Simulation summary

[PET-OMAD-S+D3(BJ) (machine-learned potential)] InRbPH (P6_3mc): elastic constant C44 = 26.47 GPa, Poisson's ratio from the Hill-averaged bulk and shear moduli = 0.241, aggregate compressional wave velocity VP = 3.912 km/s, S-wave velocity of the polycrystalline material = 2.284 km/s, Debye temperature (elastic) = 265.3 K
[PET-OMat-S (machine-learned potential)] In2GaSb3 (I-4m2): elastic constant C44 = 26.53 GPa, Poisson's ratio from the Hill-averaged bulk and shear moduli = 0.277, empirically predicted hardness HV = 2.932 GPa, aggregate compressional wave velocity VP = 3.429 km/s, S-wave velocity of the polycrystalline material = 1.903 km/s, Debye temperature (elastic) = 194.2 K
[PET-OMAD-S (machine-learned potential)] AuSrGe3 (I4mm): elastic constant C44 = 28.88 GPa, Poisson's ratio from the Hill-averaged bulk and shear moduli = 0.349, aggregate compressional wave velocity VP = 3.579 km/s, S-wave velocity of the polycrystalline material = 1.725 km/s, Debye temperature (elastic) = 208.5 K
[PET-OMat-S (machine-learned potential)] Mo2RuNi (P4/mmm): elastic constant C44 = 159.2 GPa, Poisson's ratio from the Hill-averaged bulk and shear moduli = 0.313, aggregate compressional wave velocity VP = 6.220 km/s, S-wave velocity of the polycrystalline material = 3.243 km/s, Debye temperature (elastic) = 449.1 K
[DFT-PBEsol] Pb5Al6 (R-3c): elastic constant C44 = 15.23 GPa, Poisson's ratio from the Hill-averaged bulk and shear moduli = 0.327, aggregate compressional wave velocity VP = 3.053 km/s, S-wave velocity of the polycrystalline material = 1.547 km/s, Debye temperature (elastic) = 173.2 K
[DFT-HSE06] Ga4Co3Mn (P4/mmm) (remark: doubtful): elastic constant C44 = 65.47 GPa, Poisson's ratio from the Hill-averaged bulk and shear moduli = 0.249, aggregate compressional wave velocity VP = 4.651 km/s, S-wave velocity of the polycrystalline material = 2.689 km/s, Debye temperature (elastic) = 376.8 K
[MACE-MPA-0 (machine-learned potential)] GaTiZr4 (P4/mmm) (remark: doubtful: it relaxed to a cell whose proportions differ from the given one's by over 8%): elastic constant C44 = 60.90 GPa, Poisson's ratio from the Hill-averaged bulk and shear moduli = 0.386, aggregate compressional wave velocity VP = 4.644 km/s, S-wave velocity of the polycrystalline material = 2.000 km/s, Debye temperature (elastic) = 244.3 K
[HSEsol] SnCu4Co (F-43m) (remark: not the ground state): elastic constant C44 = 47.63 GPa, Poisson's ratio from the Hill-averaged bulk and shear moduli = 0.340, aggregate compressional wave velocity VP = 4.538 km/s, S-wave velocity of the polycrystalline material = 2.237 km/s, Debye temperature (elastic) = 314.7 K
[MACE-MPA-0 (machine-learned potential)] BeK2O2 (I4/mmm): elastic constant C44 = 5.41 GPa, Poisson's ratio from the Hill-averaged bulk and shear moduli = 0.335, aggregate compressional wave velocity VP = 4.698 km/s, S-wave velocity of the polycrystalline material = 2.339 km/s, Debye temperature (elastic) = 294.6 K
[PET-MAD-S 1.6 (machine-learned potential)] ordered ZnGa0.5Al1.5O4 (R-3m): elastic constant C44 = 86.68 GPa, Poisson's ratio from the Hill-averaged bulk and shear moduli = 0.279, aggregate compressional wave velocity VP = 8.050 km/s, S-wave velocity of the polycrystalline material = 4.460 km/s, Debye temperature (elastic) = 694.8 K
[DFT-PBEsol] InAg2Zr (F-43m): elastic constant C44 = 60.84 GPa, Drude ħω_p (rms average over x, y and z) = 4.340 eV, ρ0λ averaged over transport directions = 14.21 10⁻¹⁶ Ω m², Poisson's ratio from the Hill-averaged bulk and shear moduli = 0.381
[SevenNet-l3i5 (machine-learned potential)] CrW4 (I4/m): elastic constant C44 = 75.06 GPa, Poisson's ratio from the Hill-averaged bulk and shear moduli = 0.391, aggregate compressional wave velocity VP = 4.569 km/s, S-wave velocity of the polycrystalline material = 1.931 km/s, Debye temperature (elastic) = 261.1 K